Computed values

RhGeO4 (I4_1md) / r2SCAN meta-GGA / mean Bader basin volume (Rh) 10.6 Å³ / mean Bader basin volume (Ge) 6.1 Å³ / mean Bader basin volume (O) 10.6 Å³
HfNiAs (P-6m2) / r2SCAN meta-GGA / mean Bader basin volume (Hf) 13.8 Å³ / mean Bader basin volume (Ni) 14.1 Å³ / mean Bader basin volume (As) 18.9 Å³
MgPd7Sb2As2 (I4/mmm) / r2SCAN meta-GGA / mean Bader basin volume (Mg) 5.4 Å³ / mean Bader basin volume (Pd) 19.0 Å³ / mean Bader basin volume (Sb) 24.6 Å³ / mean Bader basin volume (As) 20.6 Å³
CaNiGe (P2_1/c) / r2SCAN meta-GGA / mean Bader basin volume (Ca) 14.2 Å³ / mean Bader basin volume (Ni) 18.6 Å³ / mean Bader basin volume (Ge) 24.9 Å³
CaAg4ZnGa2 (R-3m) / r2SCAN meta-GGA / mean Bader basin volume (Ca) 14.4 Å³ / mean Bader basin volume (Ag) 21.4 Å³ / mean Bader basin volume (Zn) 13.2 Å³ / mean Bader basin volume (Ga) 19.4 Å³
Ca2SiO4 (C2/c) / r2SCAN meta-GGA / mean Bader basin volume (Ca) 12.1 Å³ / mean Bader basin volume (Si) 2.8 Å³ / mean Bader basin volume (O) 16.0 Å³
α-CoV2O6 / r2SCAN+U / mean Bader basin volume (Co) 9.4 Å³ / mean Bader basin volume (V) 6.7 Å³ / mean Bader basin volume (O) 12.9 Å³
C4H14Cl4N2Sn (P2_1/c) / r2SCAN+rVV10 / mean Bader basin volume (N) 10.1 Å³ / mean Bader basin volume (H) 6.0 Å³ / mean Bader basin volume (Sn) 12.2 Å³ / mean Bader basin volume (C) 9.0 Å³ / mean Bader basin volume (Cl) 31.9 Å³
Hf2MoCu (Fm-3m) / r2SCAN meta-GGA / mean Bader basin volume (Hf) 15.0 Å³ / mean Bader basin volume (Mo) 23.0 Å³ / mean Bader basin volume (Cu) 16.7 Å³
YFeSbO6 (P312) / r2SCAN+U / mean Bader basin volume (Y) 12.9 Å³ / mean Bader basin volume (Fe) 6.9 Å³ / mean Bader basin volume (Sb) 8.8 Å³ / mean Bader basin volume (O) 13.8 Å³
MnTa6C3S6 (C2/m) / r2SCAN meta-GGA / mean Bader basin volume (Mn) 11.1 Å³ / mean Bader basin volume (Ta) 11.6 Å³ / mean Bader basin volume (C) 11.8 Å³ / mean Bader basin volume (S) 22.6 Å³
PtSbSe (P213) / r2SCAN meta-GGA / mean Bader basin volume (Pt) 21.4 Å³ / mean Bader basin volume (Sb) 21.3 Å³ / mean Bader basin volume (Se) 22.6 Å³